First-principles data

Formula	Space group	System	Functional	Remark	Result
hafnium titanium sulfide Hf2TiS6	C2/m	conduction-band electrons	r2SCAN with spin–orbit coupling	The undoped crystal's own electrons and holes change the coefficient by 10 μV/K or more up to 10¹⁸ per cm³ at 600 K and up to 10¹⁹ at 900 K, and the second set's often at heavier doping and lower temperature too. Those values, of which some even have their sign reversed, hang on the gap, and on giving electrons and holes the same relaxation time. r2SCAN usually makes a gap too narrow. HSE06 gives these bands a gap of 1.28 eV	thermoelectric power at 600 K and a carrier density of 1e+18 cm⁻³ -546 μV/K; thermoelectric power at 600 K and a carrier density of 1e+19 cm⁻³ -497 μV/K; thermoelectric power at 600 K and a carrier density of 1e+20 cm⁻³ -304 μV/K; thermoelectric power at 600 K and a carrier density of 1e+21 cm⁻³ -126 μV/K
NbInSrBaO6	F-43m	conduction-band electrons	HSE06 with spin–orbit coupling	-	thermoelectric power at 600 K and a carrier density of 1e+18 cm⁻³ -828 μV/K; thermoelectric power at 600 K and a carrier density of 1e+19 cm⁻³ -630 μV/K; thermoelectric power at 600 K and a carrier density of 1e+20 cm⁻³ -431 μV/K; thermoelectric power at 600 K and a carrier density of 1e+21 cm⁻³ -234 μV/K
zirconium iron palladium antimonide Zr2FePdSb2	I-42d	positive charge carriers (holes)	r2SCAN with spin–orbit coupling	The undoped crystal's own electrons and holes change the coefficient by 10 μV/K or more up to 10¹⁸ per cm³ at 600 K and up to 10¹⁹ at 900 K, and the second set's often at heavier doping and lower temperature too. Those values, of which some even have their sign reversed, hang on the gap, and on giving electrons and holes the same relaxation time. HSE06 gives these bands a gap of 1.12 eV	thermoelectric power at 600 K and a carrier density of 1e+18 cm⁻³ 767 μV/K; thermoelectric power at 600 K and a carrier density of 1e+19 cm⁻³ 595 μV/K; thermoelectric power at 600 K and a carrier density of 1e+20 cm⁻³ 397 μV/K; thermoelectric power at 600 K and a carrier density of 1e+21 cm⁻³ 205 μV/K
lanthanum yttrium chromium nitride LaYCrN4	P21/m	conduction-band electrons	r2SCAN with spin–orbit coupling	-	thermoelectric power at 600 K and a carrier density of 1e+18 cm⁻³ -688 μV/K; thermoelectric power at 600 K and a carrier density of 1e+19 cm⁻³ -490 μV/K; thermoelectric power at 600 K and a carrier density of 1e+20 cm⁻³ -292 μV/K; thermoelectric power at 600 K and a carrier density of 1e+21 cm⁻³ -104 μV/K
Bi2WO6	P42/mnm	electrons	HSE06 with spin–orbit coupling	-	thermoelectric power at 600 K and a carrier density of 1e+18 cm⁻³ -576 μV/K; thermoelectric power at 600 K and a carrier density of 1e+19 cm⁻³ -379 μV/K; thermoelectric power at 600 K and a carrier density of 1e+20 cm⁻³ -193 μV/K; thermoelectric power at 600 K and a carrier density of 1e+21 cm⁻³ -73 μV/K
lanthanum scandium indium oxide La2ScInO6	P21/c	conduction-band electrons	r2SCAN with spin–orbit coupling	-	thermoelectric power at 600 K and a carrier density of 1e+18 cm⁻³ -756 μV/K; thermoelectric power at 600 K and a carrier density of 1e+19 cm⁻³ -558 μV/K; thermoelectric power at 600 K and a carrier density of 1e+20 cm⁻³ -362 μV/K; thermoelectric power at 600 K and a carrier density of 1e+21 cm⁻³ -179 μV/K
Sn2P2S6	P21/c	positive charge carriers (holes)	HSE06 with spin–orbit coupling	-	thermoelectric power at 600 K and a carrier density of 1e+18 cm⁻³ 678 μV/K; thermoelectric power at 600 K and a carrier density of 1e+19 cm⁻³ 480 μV/K; thermoelectric power at 600 K and a carrier density of 1e+20 cm⁻³ 284 μV/K; thermoelectric power at 600 K and a carrier density of 1e+21 cm⁻³ 111 μV/K
barium lanthanum tantalum oxide Ba2LaTaO6	C2/m	conduction-band electrons	r2SCAN with spin–orbit coupling	-	thermoelectric power at 600 K and a carrier density of 1e+18 cm⁻³ -684 μV/K; thermoelectric power at 600 K and a carrier density of 1e+19 cm⁻³ -486 μV/K; thermoelectric power at 600 K and a carrier density of 1e+20 cm⁻³ -291 μV/K; thermoelectric power at 600 K and a carrier density of 1e+21 cm⁻³ -128 μV/K
Ru2NbAl	Fm-3m	holes	HSE06 with spin–orbit coupling	-	thermoelectric power at 600 K and a carrier density of 1e+18 cm⁻³ -11 μV/K; thermoelectric power at 600 K and a carrier density of 1e+19 cm⁻³ 217 μV/K; thermoelectric power at 600 K and a carrier density of 1e+20 cm⁻³ 192 μV/K; thermoelectric power at 600 K and a carrier density of 1e+21 cm⁻³ 74 μV/K
PtSrGeO5	C2/c	positive charge carriers (holes)	HSE06 with spin–orbit coupling	-	thermoelectric power at 600 K and a carrier density of 1e+18 cm⁻³ 775 μV/K; thermoelectric power at 600 K and a carrier density of 1e+19 cm⁻³ 576 μV/K; thermoelectric power at 600 K and a carrier density of 1e+20 cm⁻³ 378 μV/K; thermoelectric power at 600 K and a carrier density of 1e+21 cm⁻³ 174 μV/K
copper molybdenum oxide Cu4Mo5O17	P-1	positive charge carriers (holes)	r2SCAN with spin–orbit coupling	The undoped crystal's own electrons and holes change the coefficient by 10 μV/K or more up to 10¹⁸ per cm³ at 600 K and up to 10²⁰ at 900 K, and the second set's often at heavier doping and lower temperature too. Those values, of which some even have their sign reversed, hang on the gap, and on giving electrons and holes the same relaxation time. r2SCAN usually makes a gap too narrow. HSE06 gives these bands a gap of 1.66 eV; The holes are so heavy that they may hop rather than move in bands, which the calculation assumes	thermoelectric power at 600 K and a carrier density of 1e+18 cm⁻³ 549 μV/K; thermoelectric power at 600 K and a carrier density of 1e+19 cm⁻³ 548 μV/K; thermoelectric power at 600 K and a carrier density of 1e+20 cm⁻³ 353 μV/K; thermoelectric power at 600 K and a carrier density of 1e+21 cm⁻³ 160 μV/K
GeP7	P21/c	electrons	HSE06 with spin–orbit coupling	-	thermoelectric power at 600 K and a carrier density of 1e+18 cm⁻³ -649 μV/K; thermoelectric power at 600 K and a carrier density of 1e+19 cm⁻³ -452 μV/K; thermoelectric power at 600 K and a carrier density of 1e+20 cm⁻³ -258 μV/K; thermoelectric power at 600 K and a carrier density of 1e+21 cm⁻³ -99 μV/K
CaCO3	P321	positive charge carriers (holes)	HSE06 with spin–orbit coupling	-	thermoelectric power at 600 K and a carrier density of 1e+18 cm⁻³ 834 μV/K; thermoelectric power at 600 K and a carrier density of 1e+19 cm⁻³ 635 μV/K; thermoelectric power at 600 K and a carrier density of 1e+20 cm⁻³ 437 μV/K; thermoelectric power at 600 K and a carrier density of 1e+21 cm⁻³ 241 μV/K
sodium magnesium arsenide NaMgAs	P4/nmm	conduction-band electrons	HSE06 with spin–orbit coupling	-	thermoelectric power at 600 K and a carrier density of 1e+18 cm⁻³ -348 μV/K; thermoelectric power at 600 K and a carrier density of 1e+19 cm⁻³ -166 μV/K; thermoelectric power at 600 K and a carrier density of 1e+20 cm⁻³ -72 μV/K
BiHSe2O6	Cmc21	conduction-band electrons	r2SCAN with spin–orbit coupling	-	thermoelectric power at 600 K and a carrier density of 1e+18 cm⁻³ -637 μV/K; thermoelectric power at 600 K and a carrier density of 1e+19 cm⁻³ -439 μV/K; thermoelectric power at 600 K and a carrier density of 1e+20 cm⁻³ -247 μV/K; thermoelectric power at 600 K and a carrier density of 1e+21 cm⁻³ -87 μV/K
LaAgO3	Pbcm	electrons	r2SCAN with spin–orbit coupling	The undoped crystal's own electrons and holes change the coefficient by 10 μV/K or more up to 10¹⁸ per cm³ at 900 K, and the second set's often at heavier doping and lower temperature too. Those values hang on the gap, and on giving electrons and holes the same relaxation time. r2SCAN usually makes a gap too narrow. HSE06 gives these bands a gap of 2.71 eV	thermoelectric power at 600 K and a carrier density of 1e+18 cm⁻³ -795 μV/K; thermoelectric power at 600 K and a carrier density of 1e+19 cm⁻³ -597 μV/K; thermoelectric power at 600 K and a carrier density of 1e+20 cm⁻³ -399 μV/K; thermoelectric power at 600 K and a carrier density of 1e+21 cm⁻³ -207 μV/K
SrSiF6	R-3m	conduction-band electrons	r2SCAN with spin–orbit coupling	-	thermoelectric power at 600 K and a carrier density of 1e+18 cm⁻³ -497 μV/K; thermoelectric power at 600 K and a carrier density of 1e+19 cm⁻³ -302 μV/K; thermoelectric power at 600 K and a carrier density of 1e+20 cm⁻³ -126 μV/K
calcium antimonide Ca2Sb	I4/mmm	conduction-band electrons	HSE06 with spin–orbit coupling	-	thermoelectric power at 600 K and a carrier density of 1e+18 cm⁻³ -240 μV/K; thermoelectric power at 600 K and a carrier density of 1e+19 cm⁻³ -350 μV/K; thermoelectric power at 600 K and a carrier density of 1e+20 cm⁻³ -195 μV/K; thermoelectric power at 600 K and a carrier density of 1e+21 cm⁻³ -62 μV/K
lanthanum zinc oxide La2ZnO4	C2/m	conduction-band electrons	HSE06 with spin–orbit coupling	-	thermoelectric power at 600 K and a carrier density of 1e+18 cm⁻³ -504 μV/K; thermoelectric power at 600 K and a carrier density of 1e+19 cm⁻³ -308 μV/K; thermoelectric power at 600 K and a carrier density of 1e+20 cm⁻³ -132 μV/K
calcium silver fluoride CaAg6F8	R-3	positive charge carriers (holes)	r2SCAN with spin–orbit coupling	The undoped crystal's own electrons and holes change the coefficient by 10 μV/K or more up to 10¹⁸ per cm³ at 600 K and up to 10¹⁹ at 900 K, and the second set's often at heavier doping and lower temperature too. Those values, of which some even have their sign reversed, hang on the gap, and on giving electrons and holes the same relaxation time. r2SCAN usually makes a gap too narrow. HSE06 gives these bands a gap of 2.36 eV; The holes are so heavy that they may hop rather than move in bands, which the calculation assumes	thermoelectric power at 600 K and a carrier density of 1e+18 cm⁻³ 809 μV/K; thermoelectric power at 600 K and a carrier density of 1e+19 cm⁻³ 641 μV/K; thermoelectric power at 600 K and a carrier density of 1e+20 cm⁻³ 443 μV/K; thermoelectric power at 600 K and a carrier density of 1e+21 cm⁻³ 244 μV/K
Cu3PSe3S	Cm	conduction-band electrons	HSE06 with spin–orbit coupling	-	thermoelectric power at 600 K and a carrier density of 1e+18 cm⁻³ -526 μV/K; thermoelectric power at 600 K and a carrier density of 1e+19 cm⁻³ -333 μV/K; thermoelectric power at 600 K and a carrier density of 1e+20 cm⁻³ -171 μV/K; thermoelectric power at 600 K and a carrier density of 1e+21 cm⁻³ -75 μV/K
barium scandium tungsten oxide Ba3Sc2WO9	P-3m1	positive charge carriers (holes)	HSE06 with spin–orbit coupling	-	thermoelectric power at 600 K and a carrier density of 1e+18 cm⁻³ 801 μV/K; thermoelectric power at 600 K and a carrier density of 1e+19 cm⁻³ 603 μV/K; thermoelectric power at 600 K and a carrier density of 1e+20 cm⁻³ 406 μV/K; thermoelectric power at 600 K and a carrier density of 1e+21 cm⁻³ 217 μV/K
Sn2Ta2O7	Fd-3m	electrons	r2SCAN with spin–orbit coupling	-	thermoelectric power at 600 K and a carrier density of 1e+18 cm⁻³ -760 μV/K; thermoelectric power at 600 K and a carrier density of 1e+19 cm⁻³ -562 μV/K; thermoelectric power at 600 K and a carrier density of 1e+20 cm⁻³ -365 μV/K; thermoelectric power at 600 K and a carrier density of 1e+21 cm⁻³ -175 μV/K
potassium antimonide KSb2	C2/m	conduction-band electrons	r2SCAN with spin–orbit coupling	The undoped crystal's own electrons and holes change the coefficient by 10 μV/K or more up to 10¹⁸ per cm³ at 600 K and up to 10¹⁹ at 900 K, and the second set's often at heavier doping and lower temperature too. Those values hang on the gap, and on giving electrons and holes the same relaxation time. r2SCAN usually makes a gap too narrow. HSE06 gives these bands a gap of 0.64 eV	thermoelectric power at 600 K and a carrier density of 1e+18 cm⁻³ -323 μV/K; thermoelectric power at 600 K and a carrier density of 1e+19 cm⁻³ -264 μV/K; thermoelectric power at 600 K and a carrier density of 1e+20 cm⁻³ -136 μV/K; thermoelectric power at 600 K and a carrier density of 1e+21 cm⁻³ -61 μV/K
SnGeP2O8	C2/m	positive charge carriers (holes)	HSE06 with spin–orbit coupling	-	thermoelectric power at 600 K and a carrier density of 1e+18 cm⁻³ 770 μV/K; thermoelectric power at 600 K and a carrier density of 1e+19 cm⁻³ 571 μV/K; thermoelectric power at 600 K and a carrier density of 1e+20 cm⁻³ 373 μV/K; thermoelectric power at 600 K and a carrier density of 1e+21 cm⁻³ 180 μV/K
indium telluride In2Te3	I41md	positive charge carriers (holes)	r2SCAN with spin–orbit coupling	-	thermoelectric power at 600 K and a carrier density of 1e+18 cm⁻³ 522 μV/K; thermoelectric power at 600 K and a carrier density of 1e+19 cm⁻³ 329 μV/K; thermoelectric power at 600 K and a carrier density of 1e+20 cm⁻³ 170 μV/K; thermoelectric power at 600 K and a carrier density of 1e+21 cm⁻³ 71 μV/K
PdSb2S4	P21/c	positive charge carriers (holes)	r2SCAN with spin–orbit coupling	The undoped crystal's own electrons and holes change the coefficient by 10 μV/K or more up to 10¹⁹ per cm³ at 900 K, and the second set's often at heavier doping and lower temperature too. Those values hang on the gap, and on giving electrons and holes the same relaxation time. r2SCAN usually makes a gap too narrow. HSE06 gives these bands a gap of 1.40 eV	thermoelectric power at 600 K and a carrier density of 1e+18 cm⁻³ 530 μV/K; thermoelectric power at 600 K and a carrier density of 1e+19 cm⁻³ 336 μV/K; thermoelectric power at 600 K and a carrier density of 1e+20 cm⁻³ 156 μV/K; thermoelectric power at 600 K and a carrier density of 1e+21 cm⁻³ 48 μV/K
SrGe3S4	Pm	conduction-band electrons	r2SCAN with spin–orbit coupling	The undoped crystal's own electrons and holes change the coefficient by 10 μV/K or more up to 10¹⁸ per cm³ at 900 K, and the second set's often at heavier doping and lower temperature too. Those values hang on the gap, and on giving electrons and holes the same relaxation time. r2SCAN usually makes a gap too narrow. HSE06 gives these bands a gap of 1.19 eV	thermoelectric power at 600 K and a carrier density of 1e+18 cm⁻³ -492 μV/K; thermoelectric power at 600 K and a carrier density of 1e+19 cm⁻³ -295 μV/K; thermoelectric power at 600 K and a carrier density of 1e+20 cm⁻³ -108 μV/K
Y3AlO6	R-3	electrons	r2SCAN with spin–orbit coupling	-	thermoelectric power at 600 K and a carrier density of 1e+18 cm⁻³ -765 μV/K; thermoelectric power at 600 K and a carrier density of 1e+19 cm⁻³ -567 μV/K; thermoelectric power at 600 K and a carrier density of 1e+20 cm⁻³ -369 μV/K; thermoelectric power at 600 K and a carrier density of 1e+21 cm⁻³ -175 μV/K
alpha-SrCN2	-	conduction-band electrons	HSE06 with spin–orbit coupling	-	thermoelectric power at 600 K and a carrier density of 1e+18 cm⁻³ -534 μV/K; thermoelectric power at 600 K and a carrier density of 1e+19 cm⁻³ -337 μV/K; thermoelectric power at 600 K and a carrier density of 1e+20 cm⁻³ -154 μV/K; thermoelectric power at 600 K and a carrier density of 1e+21 cm⁻³ -41 μV/K
alpha-Ga4GeO8	-	positive charge carriers (holes)	HSE06 with spin–orbit coupling	The holes are so heavy that they may hop rather than move in bands, which the calculation assumes	thermoelectric power at 600 K and a carrier density of 1e+18 cm⁻³ 774 μV/K; thermoelectric power at 600 K and a carrier density of 1e+19 cm⁻³ 576 μV/K; thermoelectric power at 600 K and a carrier density of 1e+20 cm⁻³ 378 μV/K; thermoelectric power at 600 K and a carrier density of 1e+21 cm⁻³ 181 μV/K
LiH2C5O4	P-1	positive charge carriers (holes)	r2SCAN with spin–orbit coupling	The holes are so heavy that they may hop rather than move in bands, which the calculation assumes	thermoelectric power at 600 K and a carrier density of 1e+18 cm⁻³ 765 μV/K; thermoelectric power at 600 K and a carrier density of 1e+19 cm⁻³ 566 μV/K; thermoelectric power at 600 K and a carrier density of 1e+20 cm⁻³ 368 μV/K; thermoelectric power at 600 K and a carrier density of 1e+21 cm⁻³ 167 μV/K